First-principles data

Compound  Space group  System  Theory  Result  experimental value
SnGe3Si2N8  Pm  -  MACE-MPA-0 (machine-learned potential)  arithmetic mean of the Voigt and Reuss shear moduli 63.99 GPa; aggregate Young's modulus Y (VRH) 170.4 GPa  -
ordered HgS<sub>0.8</sub>Se<sub>0.2</sub>  I-4m2  -  DFT (PBEsol)  arithmetic mean of the Voigt and Reuss shear moduli 15.21 GPa; aggregate Young's modulus Y (VRH) 41.98 GPa; elastic stiffness coefficient c<sub>11</sub> 85.26 GPa; elastic stiffness coefficient c<sub>12</sub> 37.09 GPa; elastic stiffness coefficient c<sub>13</sub> 52.69 GPa; elastic stiffness coefficient c<sub>33</sub> 68.16 GPa  -
PbSi<sub>2</sub>C<sub>3</sub>  P3m1  -  DFT (PBEsol)  arithmetic mean of the Voigt and Reuss shear moduli 115.9 GPa; aggregate Young's modulus Y (VRH) 282.8 GPa; elastic stiffness coefficient c<sub>11</sub> 341.4 GPa; elastic stiffness coefficient c<sub>12</sub> 85.52 GPa; elastic stiffness coefficient c<sub>13</sub> 63.59 GPa  -
InGaPSb  Pmm2  on the lattice of InGaAsSb  MACE-MPA-0 (machine-learned potential)  arithmetic mean of the Voigt and Reuss shear moduli 23.70 GPa; aggregate Young's modulus Y (VRH) 59.38 GPa; Hill-averaged Poisson ratio 0.253; polycrystalline longitudinal sound velocity 3.904 km s⁻¹; v<sub>t</sub> (polycrystal) 2.246 km s⁻¹; elastic Debye temperature θ<sub>D</sub> 239.5 K  -
ordered HgS<sub>0.25</sub>Se<sub>0.5</sub>Te<sub>0.25</sub>  Pm  -  Stillinger-Weber (force field)  arithmetic mean of the Voigt and Reuss shear moduli 18.06 GPa; aggregate Young's modulus Y (VRH) 48.57 GPa  -
PdCuSn<sub>8</sub>  C222  -  MACE-MPA-0 (machine-learned potential)  arithmetic mean of the Voigt and Reuss shear moduli 12.29 GPa; aggregate Young's modulus Y (VRH) 34.13 GPa  -
NiCu4  R-3m  -  MACE-MPA-0 (machine-learned potential)  arithmetic mean of the Voigt and Reuss shear moduli 55.01 GPa; aggregate Young's modulus Y (VRH) 146.2 GPa; elastic stiffness coefficient c<sub>11</sub> 243.6 GPa; elastic stiffness coefficient c<sub>12</sub> 105.0 GPa; elastic stiffness coefficient c<sub>13</sub> 81.40 GPa; elastic stiffness coefficient c<sub>33</sub> 259.7 GPa  -
LiYS2  R-3m  -  PET-MAD-S 1.6 (machine-learned potential)  arithmetic mean of the Voigt and Reuss shear moduli 31.97 GPa; aggregate Young's modulus Y (VRH) 79.16 GPa; elastic stiffness coefficient c<sub>11</sub> 119.3 GPa; elastic stiffness coefficient c<sub>12</sub> 29.55 GPa; elastic stiffness coefficient c<sub>13</sub> 22.32 GPa; elastic stiffness coefficient c<sub>33</sub> 77.73 GPa  -
Ti<sub>2</sub>V<sub>2</sub>Si<sub>3</sub>Pd  Pmmm  -  PET-OMat-S (machine-learned potential)  arithmetic mean of the Voigt and Reuss shear moduli 61.59 GPa; aggregate Young's modulus Y (VRH) 163.3 GPa; Hill-averaged Poisson ratio 0.326; polycrystalline longitudinal sound velocity 6.413 km s⁻¹; v<sub>t</sub> (polycrystal) 3.259 km s⁻¹; elastic Debye temperature θ<sub>D</sub> 452.2 K  -
Al<sub>3</sub>N<sub>2</sub>P  Imm2  -  SevenNet-0 (machine-learned potential)  arithmetic mean of the Voigt and Reuss shear moduli 59.58 GPa; aggregate Young's modulus Y (VRH) 154.6 GPa  -
Hg<sub>6</sub>SSe<sub>4</sub>Te  P3m1  -  PET-OMat-S (machine-learned potential)  arithmetic mean of the Voigt and Reuss shear moduli 14.03 GPa; aggregate Young's modulus Y (VRH) 37.61 GPa; elastic stiffness coefficient c<sub>11</sub> 61.86 GPa; elastic stiffness coefficient c<sub>12</sub> 28.06 GPa; elastic stiffness coefficient c<sub>13</sub> 26.13 GPa; elastic stiffness coefficient c<sub>33</sub> 68.84 GPa  -
Cu2GaInO4  P-3m1  -  DFT (PBEsol)  arithmetic mean of the Voigt and Reuss shear moduli 43.54 GPa; aggregate Young's modulus Y (VRH) 118.8 GPa; elastic stiffness coefficient c<sub>11</sub> 188.2 GPa; elastic stiffness coefficient c<sub>12</sub> 86.53 GPa; elastic stiffness coefficient c<sub>13</sub> 111.0 GPa  -
TiTaAl6  Cmmm  -  EAM (force field)  arithmetic mean of the Voigt and Reuss shear moduli 21.10 GPa; aggregate Young's modulus Y (VRH) 58.97 GPa; Hill-averaged Poisson ratio 0.397; polycrystalline longitudinal sound velocity 5.062 km s⁻¹; v<sub>t</sub> (polycrystal) 2.089 km s⁻¹; elastic Debye temperature θ<sub>D</sub> 275.0 K  -
CaMgHf₂P₄  P4/mmm  -  MACE-MPA-0 (machine-learned potential)  arithmetic mean of the Voigt and Reuss shear moduli 58.65 GPa; aggregate Young's modulus Y (VRH) 146.0 GPa; elastic stiffness coefficient c<sub>11</sub> 217.6 GPa; elastic stiffness coefficient c<sub>12</sub> 26.94 GPa; elastic stiffness coefficient c<sub>13</sub> 35.60 GPa; elastic stiffness coefficient c<sub>33</sub> 227.0 GPa  -
SnHfO<sub>4</sub>  Cmmm  -  DFT (PBE)  arithmetic mean of the Voigt and Reuss shear moduli 92.43 GPa; aggregate Young's modulus Y (VRH) 236.7 GPa  -
ordered Sn<sub>0.5</sub>Si<sub>0.5</sub>O<sub>2</sub>  P2<sub>1</sub>  -  MACE-MPA-0 (machine-learned potential)  arithmetic mean of the Voigt and Reuss shear moduli 29.37 GPa; aggregate Young's modulus Y (VRH) 67.23 GPa; Hill-averaged Poisson ratio 0.144; polycrystalline longitudinal sound velocity 4.365 km s⁻¹; v<sub>t</sub> (polycrystal) 2.814 km s⁻¹; elastic Debye temperature θ<sub>D</sub> 367.1 K  -
CuPdCo<sub>4</sub>Pt<sub>2</sub>  P2/m  -  MACE-MPA-0 (machine-learned potential)  arithmetic mean of the Voigt and Reuss shear moduli 88.63 GPa; aggregate Young's modulus Y (VRH) 231.3 GPa  -
Zr<sub>4</sub>C<sub>3</sub>Si  P6<sub>3</sub>/mmc  -  PET-MAD-S 1.6 (machine-learned potential)  arithmetic mean of the Voigt and Reuss shear moduli 106.0 GPa; aggregate Young's modulus Y (VRH) 263.5 GPa; elastic stiffness coefficient c<sub>11</sub> 310.5 GPa; elastic stiffness coefficient c<sub>12</sub> 109.4 GPa; elastic stiffness coefficient c<sub>13</sub> 113.9 GPa; elastic stiffness coefficient c<sub>33</sub> 250.5 GPa  -
ordered GaP<sub>0.25</sub>As<sub>0.25</sub>Sb<sub>0.5</sub>  Pm  -  DFT (PBE)  arithmetic mean of the Voigt and Reuss shear moduli 34.89 GPa; aggregate Young's modulus Y (VRH) 86.03 GPa; Hill-averaged Poisson ratio 0.233; empirically predicted hardness H<sub>V</sub> 5.268 GPa; polycrystalline longitudinal sound velocity 4.463 km s⁻¹; v<sub>t</sub> (polycrystal) 2.633 km s⁻¹  -
FePtNi  Imm2  -  EAM (force field)  arithmetic mean of the Voigt and Reuss shear moduli 48.59 GPa; aggregate Young's modulus Y (VRH) 134.5 GPa; Hill-averaged Poisson ratio 0.384; polycrystalline longitudinal sound velocity 4.232 km s⁻¹; v<sub>t</sub> (polycrystal) 1.839 km s⁻¹; elastic Debye temperature θ<sub>D</sub> 270.7 K  -
FeCoPtPd  Pmmm  -  MACE-MPA-0 (machine-learned potential)  arithmetic mean of the Voigt and Reuss shear moduli 93.00 GPa; aggregate Young's modulus Y (VRH) 241.1 GPa; Hill-averaged Poisson ratio 0.296; polycrystalline longitudinal sound velocity 5.064 km s⁻¹; v<sub>t</sub> (polycrystal) 2.725 km s⁻¹; elastic Debye temperature θ<sub>D</sub> 377.6 K  -
BaCl<sub>2</sub>  P-62m  -  PBE+D3(BJ)  arithmetic mean of the Voigt and Reuss shear moduli 15.24 GPa; aggregate Young's modulus Y (VRH) 40.09 GPa; elastic stiffness coefficient c<sub>11</sub> 57.45 GPa; elastic stiffness coefficient c<sub>12</sub> 30.64 GPa; elastic stiffness coefficient c<sub>13</sub> 24.89 GPa  -
Ba<sub>2</sub>AgAuSb<sub>2</sub>  P-6m2  -  MACE-MPA-0 (machine-learned potential)  arithmetic mean of the Voigt and Reuss shear moduli 25.00 GPa; aggregate Young's modulus Y (VRH) 61.93 GPa; elastic stiffness coefficient c<sub>11</sub> 84.69 GPa; elastic stiffness coefficient c<sub>12</sub> 28.22 GPa; elastic stiffness coefficient c<sub>13</sub> 22.35 GPa; elastic stiffness coefficient c<sub>33</sub> 51.70 GPa  -
cubic perovskite SrZrO<sub>3</sub>  -  -  MACE-MPA-0 (machine-learned potential)  arithmetic mean of the Voigt and Reuss shear moduli 87.84 GPa; aggregate Young's modulus Y (VRH) 222.0 GPa; total energy with respect to the Pnma structure 55.22 meV/atom; Hill-averaged Poisson ratio 0.264; polycrystalline longitudinal sound velocity 7.328 km s⁻¹; v<sub>t</sub> (polycrystal) 4.151 km s⁻¹  SrZrO3 (Pnma): Poisson's ratio 0.25; SrZrO3 (perovskite, Pnma): Young's modulus 169.5 GPa (ceramic, pressureless sintered, nanoindentation)
wurtzite MgTe  P63mc  -  DFT (PBEsol)  arithmetic mean of the Voigt and Reuss shear moduli 11.14 GPa; aggregate Young's modulus Y (VRH) 30.32 GPa; elastic stiffness coefficient c<sub>11</sub> 52.40 GPa; elastic stiffness coefficient c<sub>12</sub> 30.70 GPa; elastic stiffness coefficient c<sub>13</sub> 26.35 GPa  -
Nb3AsP2  Fdd2  -  PET-OMat-S (machine-learned potential)  arithmetic mean of the Voigt and Reuss shear moduli 98.33 GPa; aggregate Young's modulus Y (VRH) 248.7 GPa; energy relative to the ordered C2 structure 5.914 meV/atom; Hill-averaged Poisson ratio 0.265; polycrystalline longitudinal sound velocity 6.685 km s⁻¹; v<sub>t</sub> (polycrystal) 3.783 km s⁻¹  -
Co<sub>2</sub>PCl  P3m1  -  PET-OMat-S (machine-learned potential)  arithmetic mean of the Voigt and Reuss shear moduli 16.01 GPa; aggregate Young's modulus Y (VRH) 45.06 GPa; elastic stiffness coefficient c<sub>11</sub> 92.51 GPa; elastic stiffness coefficient c<sub>12</sub> 49.31 GPa; elastic stiffness coefficient c<sub>13</sub> 72.71 GPa; elastic stiffness coefficient c<sub>33</sub> 237.8 GPa  -
RbSb2  Fd-3m  on the lattice of KSb2  PET-OMAD-S (machine-learned potential)  arithmetic mean of the Voigt and Reuss shear moduli 18.53 GPa; aggregate Young's modulus Y (VRH) 48.19 GPa; elastic stiffness coefficient c<sub>11</sub> 63.51 GPa; elastic stiffness coefficient c<sub>12</sub> 28.71 GPa; elastic stiffness coefficient c<sub>44</sub> 19.32 GPa; Hill-averaged Poisson ratio 0.301  -
ordered Mg<sub>0.75</sub>Zn<sub>0.25</sub>O  Pm-3m  -  DFT (PBEsol)  arithmetic mean of the Voigt and Reuss shear moduli 110.2 GPa; aggregate Young's modulus Y (VRH) 270.5 GPa; total energy with respect to the R-3m structure -4.59 meV/atom; Hill-averaged Poisson ratio 0.227; polycrystalline longitudinal sound velocity 8.387 km s⁻¹  -
TiSiO<sub>4</sub>  Cmmm  -  rigid-ion Morse (force field)  arithmetic mean of the Voigt and Reuss shear moduli 128.7 GPa; aggregate Young's modulus Y (VRH) 332.9 GPa; Hill-averaged Poisson ratio 0.293; polycrystalline longitudinal sound velocity 10.31 km s⁻¹; v<sub>t</sub> (polycrystal) 5.580 km s⁻¹; elastic Debye temperature θ<sub>D</sub> 879.5 K  -
PtPd  P4/mmm  in the PtAu lattice  PET-OMAD-S (machine-learned potential)  arithmetic mean of the Voigt and Reuss shear moduli 35.80 GPa; aggregate Young's modulus Y (VRH) 100.1 GPa; elastic stiffness coefficient c<sub>11</sub> 244.2 GPa; elastic stiffness coefficient c<sub>12</sub> 110.3 GPa; elastic stiffness coefficient c<sub>13</sub> 141.5 GPa; elastic stiffness coefficient c<sub>33</sub> 194.2 GPa  -
cubic BaSnO3  Pm-3m  -  AM05  arithmetic mean of the Voigt and Reuss shear moduli 95.12 GPa; aggregate Young's modulus Y (VRH) 229.9 GPa; elastic stiffness coefficient c<sub>11</sub> 265.3 GPa; elastic stiffness coefficient c<sub>12</sub> 64.47 GPa; elastic stiffness coefficient c<sub>44</sub> 91.74 GPa  shear modulus 99.9 GPa (cubic, ceramic, 298 K, about 95% dense), Young's modulus 244 GPa (cubic, ceramic, 298 K, about 95% dense)